DFT results

Within r²SCAN, ThSrN₂ (R3̄m, no. 166) is found to have a field gradient Vzz (Sr) of -4.82 ×10²¹ V/m², a field gradient's asymmetry (Sr) of 0.00, a quadrupole coupling size (Sr) of 35.6 MHz, a highest NQR line (Sr) of 5.93 MHz, a field gradient Vzz (Th) of 35.1 ×10²¹ V/m² and a field gradient's asymmetry (Th) of 0.00. Within r2SCAN+rVV10, Pu₂LiRb₃S₆ (C2/m, no. 12) is found to have a field gradient Vzz (Li) of 0.045 ×10²¹ V/m², a field gradient's asymmetry (Li) of 0.70, a quadrupole coupling size (Li) of 0.044 MHz and a highest NQR line (Li) of 0.024 MHz. Pu₂AgTl₃O₉ (P3̄m1, no. 164) was studied in r2SCAN+U, where its field gradient Vzz (Ag) equals -0.78 ×10²¹ V/m² and its field gradient's asymmetry (Ag) equals 0.00. Within r2SCAN+rVV10, PbSrCl₄ (I4₁/amd, no. 141) is found to have a field gradient Vzz (Cl) of -1.89 ×10²¹ V/m², a field gradient's asymmetry (Cl) of 0.98, a quadrupole coupling size (Cl) of 3.73 MHz and a highest NQR line (Cl) of 2.15 MHz. C₁₀H₂₂Cl₂CuN₂O₈S₂ (P1̄, no. 2) was studied in r2SCAN+rVV10, where its field gradient Vzz (N) equals -5.79 ×10²¹ V/m², its field gradient's asymmetry (N) equals 0.27, its quadrupole coupling size (N) equals 2.86 MHz, its highest NQR line (N) equals 2.34 MHz, its field gradient Vzz (Cu) equals -3.14 ×10²¹ V/m² and its field gradient's asymmetry (Cu) equals 0.16. Within r²SCAN, Zr4ReZn3 (P4/mmm) is found to have a field gradient Vzz (Re) of 9.42 ×10²¹ V/m², a field gradient's asymmetry (Re) of 0.00, a quadrupole coupling size (Re) of 442 MHz and a highest NQR line (Re) of 133 MHz. La3AgGeTe7 (P63) was studied in r2SCAN+rVV10, where its field gradient Vzz (Ge) equals -1.68 ×10²¹ V/m², its field gradient's asymmetry (Ge) equals 0.00, its quadrupole coupling size (Ge) equals 7.96 MHz and its highest NQR line (Ge) equals 1.33 MHz. Within r²SCAN, GaInSrBa (Amm2, no. 38) is found to have a field gradient Vzz (Ga) of 6.41 ×10²¹ V/m², a field gradient's asymmetry (Ga) of 0.25, a quadrupole coupling size (Ga) of 26.5 MHz and a highest NQR line (Ga) of 13.4 MHz. CuBiBaTe₃ (P2₁/m, no. 11) was studied in r2SCAN+rVV10, where its field gradient Vzz (Ba) equals -3.31 ×10²¹ V/m², its field gradient's asymmetry (Ba) equals 0.66, its quadrupole coupling size (Ba) equals 18.9 MHz, its highest NQR line (Ba) equals 10.1 MHz, its field gradient Vzz (Bi) equals -13.0 ×10²¹ V/m² and its field gradient's asymmetry (Bi) equals 0.33. C₃₀H₂₆I₂N₆Pd (P1̄, no. 2) was studied in r2SCAN+rVV10, where its field gradient Vzz (I) equals 54.0 ×10²¹ V/m², its field gradient's asymmetry (I) equals 0.12, its quadrupole coupling size (I) equals 898 MHz and its highest NQR line (I) equals 269 MHz. Ga₂In₃Mg₈ (Cmmm, no. 65) was studied in r²SCAN, where its field gradient Vzz (Ga) equals 4.07 ×10²¹ V/m², its field gradient's asymmetry (Ga) equals 0.28, its quadrupole coupling size (Ga) equals 16.8 MHz and its highest NQR line (Ga) equals 8.53 MHz. Within r²SCAN, Cd₂MgO₃ (Cmc2₁, no. 36) is found to have a field gradient Vzz (Mg) of 0.158 ×10²¹ V/m², a field gradient's asymmetry (Mg) of 0.36, a quadrupole coupling size (Mg) of 0.758 MHz, a highest NQR line (Mg) of 0.222 MHz, a field gradient Vzz (Cd) of 3.87 ×10²¹ V/m² and a field gradient's asymmetry (Cd) of 0.17. Within r2SCAN+U, MoKCsF₆ (P3̄1c, no. 163) is found to have a field gradient Vzz (F) of 7.53 ×10²¹ V/m² and a field gradient's asymmetry (F) of 0.45. Within r²SCAN, Al₃Fe₄B₂ (P4/mmm, no. 123) is found to have a field gradient Vzz (B) of 0.53 ×10²¹ V/m², a field gradient's asymmetry (B) of 0.04, a quadrupole coupling size (B) of 0.521 MHz and a highest NQR line (B) of 0.261 MHz. Li2ZnCl4 (Fd-3m) was studied in r²SCAN, where its field gradient Vzz (Li) equals 0.051 ×10²¹ V/m², its field gradient's asymmetry (Li) equals 0.00, its quadrupole coupling size (Li) equals 0.049 MHz, its highest NQR line (Li) equals 0.025 MHz, its field gradient Vzz (Zn) equals 0.00 ×10²¹ V/m² and its field gradient Vzz (Cl) equals 11.7 ×10²¹ V/m². FrH₂ (C2/m, no. 12) was studied in r2SCAN+rVV10, where its field gradient Vzz (Fr) equals 8.60 ×10²¹ V/m² and its field gradient's asymmetry (Fr) equals 0.16. BiGd₆O₁₂ (R3̄, no. 148) was studied in r²SCAN, where its field gradient Vzz (Gd) equals -13.7 ×10²¹ V/m², its field gradient's asymmetry (Gd) equals 0.56, its quadrupole coupling size (Gd) equals 421 MHz, its highest NQR line (Gd) equals 221 MHz, its field gradient Vzz (Bi) equals 18.7 ×10²¹ V/m² and its field gradient's asymmetry (Bi) equals 0.00. Within r2SCAN+U, CrLaTeO₆ (P3̄1c, no. 163) is found to have a field gradient Vzz (La) of -11.2 ×10²¹ V/m², a field gradient's asymmetry (La) of 0.00, a quadrupole coupling size (La) of 55.8 MHz, a highest NQR line (La) of 12.0 MHz, a field gradient Vzz (Cr) of 1.00 ×10²¹ V/m² and a field gradient's asymmetry (Cr) of 0.02. Within r²SCAN, LaGa₃B₄O₁₂ (R32, no. 155) is found to have a field gradient Vzz (La) of -8.79 ×10²¹ V/m², a field gradient's asymmetry (La) of 0.00, a quadrupole coupling size (La) of 43.8 MHz, a highest NQR line (La) of 9.39 MHz, a field gradient Vzz (Ga) of 1.13 ×10²¹ V/m² and a field gradient's asymmetry (Ga) of 0.79. Within r²SCAN, SnNiDy (P6̄2m, no. 189) is found to have a field gradient Vzz (Sn) of 8.67 ×10²¹ V/m² and a field gradient's asymmetry (Sn) of 0.44. Within r2SCAN+rVV10, Ta2CSe2 (R-3m) is found to have a field gradient Vzz (Se) of -5.80 ×10²¹ V/m² and a field gradient's asymmetry (Se) of 0.00. Pt₃IrSc₂Ge₄ (P4̄m2, no. 115) was studied in r²SCAN, where its field gradient Vzz (Sc) equals 1.31 ×10²¹ V/m², its field gradient's asymmetry (Sc) equals 0.20, its quadrupole coupling size (Sc) equals 6.99 MHz and its highest NQR line (Sc) equals 1.49 MHz. URbCs₂Cl₆ (Pmmn, no. 59) was studied in r2SCAN+U, where its field gradient Vzz (Cs) equals -3.34 ×10²¹ V/m², its field gradient's asymmetry (Cs) equals 0.65, its quadrupole coupling size (Cs) equals 0.277 MHz, its highest NQR line (Cs) equals 0.057 MHz, its field gradient Vzz (Rb) equals -2.69 ×10²¹ V/m² and its field gradient's asymmetry (Rb) equals 0.87. Within r2SCAN+rVV10, MnLiFrS₂ (I4̄m2, no. 119) is found to have a field gradient Vzz (Mn) of 3.16 ×10²¹ V/m², a field gradient's asymmetry (Mn) of 0.00, a quadrupole coupling size (Mn) of 25.2 MHz, a highest NQR line (Mn) of 7.57 MHz, a field gradient Vzz (S) of 3.46 ×10²¹ V/m² and a field gradient's asymmetry (S) of 0.55.